DFT results

[r²SCAN] CuAgCl2 in R-3m: theoretical density = 4.04 g/cm³, E_coh = 2.88 eV atom⁻¹
[r²SCAN] Zn4PtPd2Rh in I4/mmm: theoretical density = 11.66 g/cm³, formation energy with respect to competing phases = -8 meV per atom, E_coh = 3.75 eV atom⁻¹, D(EF) = 0.19 per eV per atom
[r²SCAN+rVV10] OsPb2I6 in P21/c: theoretical density = 7.38 g/cm³, formation energy with respect to competing phases = 151 meV per atom, E_coh = 2.95 eV atom⁻¹
[r²SCAN] Pb7Tl2Na2Cs4 in P1: theoretical density = 5.94 g/cm³, formation energy with respect to competing phases = 21 meV per atom, E_coh = 2.21 eV atom⁻¹
[r²SCAN] AgLi2O2 in Immm: theoretical density = 4.62 g/cm³, formation energy with respect to competing phases = 56 meV per atom, E_coh = 3.63 eV atom⁻¹
[GGA-PBEsol] ZnPb2F6 in P31c: theoretical density = 7.75 g/cm³
[r²SCAN] Al2Si2O7 in P-1: theoretical density = 3.22 g/cm³, formation energy with respect to competing phases = 35 meV per atom, E_coh = 6.43 eV atom⁻¹; vs observed: Al2Si2O7 (metakaolinite): density 2.6 g/cm³ (298 K)
[r²SCAN+U] vanadium dioxide(M): theoretical density = 4.64 g/cm³, formation energy with respect to competing phases = -9 meV per atom; vs observed: density 4.65 g/cm³ (specific gravity)
[r²SCAN] TcKOF3 in Cmcm: theoretical density = 3.77 g/cm³, formation energy with respect to competing phases = 105 meV per atom, E_coh = 4.56 eV atom⁻¹
[GGA-PBE] MnLi2F4 in Pc: theoretical density = 2.40 g/cm³, formation energy with respect to competing phases = 55 meV per atom, E_coh = 4.31 eV atom⁻¹
[r²SCAN+rVV10] Cs2PSe5 in P-1: theoretical density = 4.15 g/cm³, formation energy with respect to competing phases = 2 meV per atom, E_coh = 3.11 eV atom⁻¹
[r²SCAN] Cd2Pt2Mg3Sc5 in F-43m: theoretical density = 5.82 g/cm³, formation energy with respect to competing phases = -4 meV per atom, E_coh = 3.85 eV atom⁻¹, D(EF) = 0.61 per eV per atom
[r²SCAN] IrOsTb6 in Pmc21: theoretical density = 10.35 g/cm³, formation energy with respect to competing phases = -1 meV per atom, D(EF) = 0.89 per eV per atom
[r²SCAN+U] BaFe2O4 in F-43m: theoretical density = 3.52 g/cm³; vs observed: BaFe2O4 (hexagonal, P63/mmc): density 4.78 g/cm³ (298 K, X-ray)
[r²SCAN] monoclinic Cu2SiS3: theoretical density = 3.99 g/cm³, E_coh = 4.10 eV atom⁻¹; vs observed: density 3.63 g/cm³ (low-temperature)
[r²SCAN] LiSi2N3 in P61: theoretical density = 3.06 g/cm³, formation energy with respect to competing phases = 58 meV per atom, E_coh = 5.48 eV atom⁻¹
[rev-vdW-DF2] 1T-tantalum diselenide: theoretical density = 8.61 g/cm³, formation energy with respect to competing phases = 20 meV per atom, D(EF) = 0.52 per eV per atom; vs observed: density 8.569 g/cm³ (1T)
[r²SCAN+U+rVV10] VCoI5 in P-1: theoretical density = 5.27 g/cm³, formation energy with respect to competing phases = 12 meV per atom
[r²SCAN] CuLuTe2 in P3m1: theoretical density = 7.47 g/cm³, formation energy with respect to competing phases = 35 meV per atom, E_coh = 4.15 eV atom⁻¹
[r²SCAN+rVV10] lithium tetraiodoindate in I-4: theoretical density = 4.38 g/cm³, formation energy with respect to competing phases = 1 meV per atom, E_coh = 2.54 eV atom⁻¹
[r²SCAN] In2Sc in Cmmm: theoretical density = 6.73 g/cm³, formation energy with respect to competing phases = -19 meV per atom, E_coh = 3.41 eV atom⁻¹, D(EF) = 0.45 per eV per atom
[r²SCAN] CuRb2Sb in Cmcm: theoretical density = 4.07 g/cm³, formation energy with respect to competing phases = 17 meV per atom, E_coh = 2.37 eV atom⁻¹
[GGA-PBE] In3Cs2I11 in C2: theoretical density = 1.85 g/cm³, E_coh = 2.23 eV atom⁻¹
[r²SCAN] SnCo4MnZr2 in R-3m: theoretical density = 8.33 g/cm³, formation energy with respect to competing phases = 5 meV per atom, E_coh = 4.93 eV atom⁻¹, D(EF) = 0.23 per eV per atom